Simulation summary

crystal & symmetry & system & functional & calculated bandgap [eV] \\
\hline
ZnInPS & R3m & (11-20) surface, 12.0 Å film & r2SCAN+D3(BJ) & 1.93 \\